Computed values

Calculations on thermal ALD of Mo on Mo(110) using Mo(CO)6 and (CH3)3CNH2 (doses: 10 Pa for 2 s then 100 Pa for 10 s, with 5 s purges) with a mean-field microkinetic model on r²SCAN+rVV10//rev-vdW-DF2 (worse than guessing on published processes) (remark: this model missed its lab check; the model has no sink for the precursor's carbon, so any that stays limits growth; saturation is unsure, as dense layers rebuild the surface; no growth of Mo, with solid MoC favoured; that may be false, as this functional puts deposition too far uphill) yield a net areal density of Mo atoms added per cycle at 100 °C of 0.0061 atoms/nm².